| formula | space group | method | remark | result |
|---|---|---|---|---|
| Zn6HfO8 | Fm-3m | DFT (PBEsol) | - | hole mass (harmonic mean over directions) 0.849 m_e; shear modulus (Hill average) 55.72 GPa; Young's modulus (Hill average) 148.8 GPa; elastic constant C11 201.9 GPa; elastic constant C12 125.0 GPa |
| Mg3In2Se6 | R3 | DFT (r2SCAN) | - | hole mass (harmonic mean over directions) 0.727 m_e; shear modulus (Hill average) 15.35 GPa; Young's modulus (Hill average) 39.78 GPa; elastic constant C11 51.57 GPa; elastic constant C12 24.27 GPa; elastic constant C13 19.32 GPa |
| GaAl3P2Sb2 | Cm | DFT-LDA | - | hole mass (harmonic mean over directions) 0.189 m_e |
| SrPbSe2 | P4/mmm | DFT (PBEsol) | - | hole mass (harmonic mean over directions) 0.128 m_e; shear modulus (Hill average) 27.15 GPa; Young's modulus (Hill average) 68.92 GPa; elastic constant C11 86.72 GPa; elastic constant C12 47.24 GPa |
| K2YScTe4 | P2/m | PBEsol+D3(BJ)-ATM | - | hole mass (harmonic mean over directions) 0.276 m_e; shear modulus (Hill average) 21.68 GPa; Young's modulus (Hill average) 54.15 GPa; Poisson's ratio (Hill average) 0.249; longitudinal speed of sound in a polycrystal 3.672 km/s; transverse speed of sound in a polycrystal 2.124 km/s |
| HgAl2Se2Te2 | C2 | r2SCAN+rVV10 | - | hole mass (harmonic mean over directions) 0.337 m_e |
| BeMgGeTe4 | I-4 | DFT (PBEsol) | - | hole mass (harmonic mean over directions) 0.254 m_e; shear modulus (Hill average) 16.97 GPa; Young's modulus (Hill average) 43.49 GPa; elastic constant C11 45.96 GPa; elastic constant C12 21.23 GPa |
| HgIn2Te2Se2 | P2 | HSE12 | - | hole mass (harmonic mean over directions) 0.271 m_e; shear modulus (Hill average) 16.26 GPa; Young's modulus (Hill average) 41.51 GPa; highest zone-centre vibration of the computed cell 207.4 cm⁻¹; energy of mixing from HgIn2Se4 and HgIn2Te4 in the P-42m structure 6.622 meV/atom; Poisson's ratio (Hill average) 0.276 |
| Al3B3P4As2 | P3m1 | DFT (r2SCAN) | - | hole mass (harmonic mean over directions) 0.359 m_e; shear modulus (Hill average) 71.42 GPa; Young's modulus (Hill average) 174.7 GPa; elastic constant C11 195.4 GPa; elastic constant C12 48.39 GPa |
| RbNaCdSe2 | I-4m2 | DFT (PBEsol) | - | hole mass (harmonic mean over directions) 0.398 m_e; shear modulus (Hill average) 9.79 GPa; Young's modulus (Hill average) 25.50 GPa; elastic constant C11 49.60 GPa; elastic constant C12 10.93 GPa |
| ScAuO2 | P6_3/mmc | DFT (PBEsol) | - | hole mass (harmonic mean over directions) 0.606 m_e |
| BaCaAg4S4 | C2/m | LDA (VWN) | - | hole mass (harmonic mean over directions) 0.356 m_e |
| LiAuAl2S4 | I-4 | vdW-DF-cx | - | hole mass (harmonic mean over directions) 1.449 m_e |
| NaLiS | P42/mmc | DFT-LDA | doubtful | hole mass (harmonic mean over directions) 0.849 m_e |
| CaLaAgSe3 | P2_1/m | TASK | - | hole mass (harmonic mean over directions) 0.867 m_e |
| Ag2CdSiS4 | I-42m | MVS | - | hole mass (harmonic mean over directions) 1.079 m_e |